First-principles data

cubic Ir<sub>7</sub>Ta (Fm-3m, #225), neutral H<sub>i</sub>, supercell size: 32 atoms, chemical potential limit: Ir-rich | r2SCAN | formation energy 0.9 eV
monoclinic Cu<sub>11</sub>Ga<sub>3</sub> (Pm, #6), neutral V<sub>Ga</sub> (site 2 of 2), supercell size: 28 atoms, chemical potential limit: Ga-rich | optB88-vdW (remark: doubtful: it includes the strain energy of another functional's geometry) | formation energy 1.0 eV
trigonal Al<sub>3</sub>BN<sub>2</sub>P<sub>2</sub> (P3m1, #156), neutral V<sub>N</sub> (next to 1 B), 32-atom simulation cell, with respect to the elemental phases | vdW-DF-cx (remark: doubtful: it includes the strain energy of another functional's geometry) | formation energy 4.9 eV
Mg7Sc (I4/mmm), neutral Mg-on-Sc antisite, 72-atom cell, Mg-rich | PET-MAD-S 1.6 (machine-learned potential) | formation energy 0.2 eV
Pb3S2Te (P-1), neutral Pb vacancy (next to 3 S and 3 Te), 24-atom cell, from the pure elements | r2SCAN | formation energy 2.3 eV
trigonal MnNiSe<sub>2</sub> (P-3m1, #164), neutral Se<sub>Ni</sub>, 36-atom simulation cell, with respect to the elemental phases | r2SCAN (remark: doubtful: the cell may not be fully relaxed) | formation energy 2.5 eV
tetragonal Fe<sub>2</sub>MnNZn (P4/mmm, #123), neutral Fe<sub>Zn</sub>, 30-atom simulation cell, with respect to the elemental phases | MACE-MPA-0 (machine-learned potential) | formation energy 0.6 eV
rhombohedral Al<sub>3</sub>In<sub>4</sub>P<sub>7</sub> (R3m, #160), neutral V<sub>P</sub> (site 5 of 7), 42-atom simulation cell, with respect to the elemental phases | r2SCAN | formation energy 2.6 eV
orthorhombic tricopper silicide (Pmmn, #59), neutral V<sub>Cu</sub> (site 2 of 2), supercell size: 32 atoms, chemical potential limit: Si-rich | r2SCAN+D3(BJ) (remark: doubtful: it includes the strain energy of another functional's geometry) | formation energy 0.8 eV
monoclinic GeInS<sub>4</sub>Y (P2<sub>1</sub>, #4), neutral In<sub>Y</sub>, 28-atom simulation cell, with respect to the elemental phases | PBEsol | formation energy 4.3 eV
rhombohedral Cs<sub>3</sub>PS<sub>3</sub> (R3m, #160), neutral V<sub>S</sub>, 28-atom simulation cell, with respect to the elemental phases | LDA (remark: doubtful: it includes the strain energy of another functional's geometry) | formation energy 2.7 eV
rhombohedral C<sub>4</sub>MoNbTi<sub>6</sub> (R3m, #160), neutral V<sub>Ti</sub> (site 1 of 2), 24-atom simulation cell, with respect to the elemental phases | r2SCAN+SOC (remark: doubtful: it includes the strain energy of another functional's geometry) | formation energy 4.2 eV
trigonal MoNb<sub>2</sub>S<sub>8</sub>Zr (P3m1, #156), neutral Mo<sub>S</sub> (site 4 of 8), 36-atom simulation cell, with respect to the elemental phases | PET-OMat-S (machine-learned potential) (remark: doubtful: it includes the strain energy of another functional's geometry) | formation energy 3.3 eV
monoclinic GeSe<sub>2</sub>Sn (Cm, #8), neutral V<sub>Se</sub> (site 3 of 8), 48-atom simulation cell, with respect to the elemental phases | PET-MAD-S 1.6 (machine-learned potential) (remark: doubtful: the cells may differ in a second way, such as a distortion that only some of them made, so their differences needn't come from the stated change) | formation energy 2.2 eV
cubic CrCu<sub>6</sub>O<sub>8</sub> (Fm-3m, #225), neutral V<sub>Cu</sub>, 30-atom simulation cell, with respect to the elemental phases | PBEsol | formation energy 1.6 eV
trigonal Mo<sub>2</sub>S<sub>8</sub>TiW (P3m1, #156), neutral V<sub>S</sub> (site 2 of 8), 36-atom simulation cell, with respect to the elemental phases | MACE-MPA-0 (machine-learned potential) (remark: doubtful: it includes the strain energy of another functional's geometry) | formation energy 2.4 eV